DFT results

PBEsol gives Sc3AsTe [Pnma, orthorhombic] a shear elastic modulus of 51 GPa and a Young modulus of 127 GPa.

r2SCAN predicts that Zn3IO6 [R3, rhombohedral] has a shear elastic modulus of 38 GPa and a Young modulus of 104 GPa.

r²SCAN+rVV10 gives YSnS2I [Pnma, orthorhombic] a shear elastic modulus of 11 GPa and a Young modulus of 28 GPa.

r2SCAN gives LiNbO2 [P63/mmc, hexagonal] a shear elastic modulus of 111 GPa and a Young modulus of 272 GPa.

r2SCAN predicts that Ca5LaCu16Al7 [I4mm, tetragonal] has a shear elastic modulus of 43 GPa and a Young modulus of 109 GPa.

r2SCAN gives NaCrTiO4 [P21/m] a shear elastic modulus of 45 GPa and a Young modulus of 116 GPa.

r2SCAN predicts that Ca15Hf2Ti13Tc2O48 [P1, triclinic] has a shear elastic modulus of 94 GPa and a Young modulus of 238 GPa.

r2SCAN predicts that Lu2Mg3O6 [Cmc21, orthorhombic] has a shear elastic modulus of 89 GPa and a Young modulus of 224 GPa.

r2SCAN gives TmAuS2 [Pnma, orthorhombic] a shear elastic modulus of 19 GPa and a Young modulus of 51 GPa.

r2SCAN predicts that Ra2PoO4 [I4/mmm, tetragonal] has a shear elastic modulus of 44 GPa and a Young modulus of 114 GPa.

r2SCAN predicts that Ta7N9 [C2/m] has a shear elastic modulus of 180 GPa and a Young modulus of 453 GPa.

r2SCAN predicts that Ti2OsIr2Ge2 [I-42d] has a shear elastic modulus of 99 GPa and a Young modulus of 259 GPa.

r²SCAN+rVV10 predicts that MoIn16Al15Sb31Te [Cm, monoclinic] has a shear elastic modulus of 24 GPa and a Young modulus of 63 GPa.

When RbBr (Fm-3m) is measured, the shear modulus is 6.46 GPa (NaCl structure, polycrystal, 298 K, Voigt-Reuss-Hill average of single-crystal constants, from single-crystal elastic constants) and the Young's modulus is 16.71 GPa (NaCl structure, polycrystal, 298 K, Voigt-Reuss-Hill average of single-crystal constants, from single-crystal elastic constants). r²SCAN+rVV10 predicts that rock-salt RbBr [Fm-3m, cubic] has a shear elastic modulus of 7 GPa and a Young modulus of 19 GPa.

r²SCAN+U predicts that Sr2FeTiO6 [P4/mmm, tetragonal] has a shear elastic modulus of 112 GPa and a Young modulus of 278 GPa.

r²SCAN+rVV10 gives Sn9O14 [P2/c, monoclinic] a shear elastic modulus of 46 GPa and a Young modulus of 109 GPa.

r²SCAN+D4 gives orthorhombic GeS a shear elastic modulus of 23 GPa and a Young modulus of 54 GPa.

r²SCAN+U gives K2Ni2Si2O7 [P63/mcm] a shear elastic modulus of 77 GPa and a Young modulus of 196 GPa.

r2SCAN predicts that Si41C39 [P-4, tetragonal] has a shear elastic modulus of 195 GPa and a Young modulus of 453 GPa.

r2SCAN predicts that CaGe2O5 [Pbca, orthorhombic] has a shear elastic modulus of 60 GPa and a Young modulus of 155 GPa.

r2SCAN gives V3Mo2O12 [Pbcn, orthorhombic] a shear elastic modulus of 36 GPa and a Young modulus of 93 GPa.

r2SCAN predicts that cubic perovskite KPaO3 has a shear elastic modulus of 68 GPa and a Young modulus of 176 GPa.

r2SCAN gives ScTi8O6 [P2/m, monoclinic] a shear elastic modulus of 120 GPa and a Young modulus of 295 GPa.

As measured, In2O3 (phase not stated) has a Young's modulus of 160.03 GPa (film, 298 K, crystallised by plasma bombardment at -800 V bias, on glass, 30 nm indentation depth, nanoindentation). r2SCAN predicts that In2O3 [R-3, rhombohedral] has a shear elastic modulus of 62 GPa and a Young modulus of 165 GPa.